Computed values

With DFT-PBEsol, we obtain for orthorhombic Cd2Gd3Pd3Sn (Amm2) an avg. distance from Cd to its 4 NNs of 2.820 Å.